First-principles data

La6AgAuO12 (space group C2/m) by DFT (r2SCAN) => photon energy at which the absorption coefficient reaches 10 μm⁻¹ 2.588 eV, reflectance (589 nm) 18.84 %, index of refraction n for 589 nm light 2.517, absorption index k at 589 nm 0.194, index of refraction n for 193 nm light 2.345, absorption index k at 193 nm 1.000
monoclinic NiS6F2 (space group C2/m), Co incorporated on the Ni sublattice (Co_Ni), 1 in 4 by rVV10 (remark: not the ground state) => a 8.441 Å, b-axis lattice constant 10.79 Å, unit-cell edge length c 3.539 Å, average distance from the dopant site to its 6 nearest neighbors 2.253 Å, volume change per atom 0.279 %
tetragonal SiO2 (space group I-42d), Pt incorporated on the Si sublattice (Pt_Si), 1 in 16 by revTPSS (remark: doubtful: it includes the strain energy of another functional's geometry) => substitution energy 11.12 eV
cubic WCrMn4 (space group F-43m), Re incorporated on the W sublattice (Re_W), 1 in 4 by AM05 => electronic density of states near the Fermi level (within about 0.4 eV) 1.310 states/eV per atom
monoclinic Y2PdGe (space group P2_1/m) by optB88-vdW (remark: doubtful: it includes the strain energy of another functional's geometry) => formation energy from the elements -0.94 eV per atom
rhombohedral Sr3ScRhO6 (space group R-3c), La incorporated on the Sr sublattice (La_Sr), 1 in 12 by B3LYP => theoretical largest gap near EF 2.666 eV, theoretical highest occupied to lowest unoccupied eigenvalue gap 0.496 eV, total magnetization of the cell 1 μB, largest single-site spin moment (m_max) 0.362 μB
(001)-oriented orthorhombic Ti5VRh6 surface (space group Immm), 12.1 Å film by hybrid DFT (HSE06) (remark: doubtful: it includes the strain energy of another functional's geometry) => surface energy per unit area 2.33 J/m^2
cubic Ni12ZnGe3 (space group Im-3m) by MACE-MPA-0 (machine-learned potential) => mean atomic volume 11.4 A^3/atom